When 1T-palladium ditelluride ([0001] axis strained uniaxially by -2.25%) is calculated with r²SCAN (remark: without LO-TO splitting), the highest optical phonon frequency at Γ is 178 cm⁻¹.